DFT results

A pair made of a F interstitial and a vanadium-on-Si substitution in 4H-silicon carbide (P6₃mc) (4H polytype, charge +1, spin 1/2, on the quasi-cubic site of Si, about C1 symmetry, nucleus: C with 3 Si at 1.82 to 1.87 Å and 1 V at 1.99 Å, 1.99 Å from the atom with the most spin) was studied in PBEsol on HSE06 geometries, where its isotropic ¹³C hyperfine coupling a equals -6.04 MHz, its axial ¹³C hyperfine coupling b (A∥ = a + 2b) equals 3.19 MHz and its net spin on the atom (in its Voronoi cell) equals 0.020 electrons.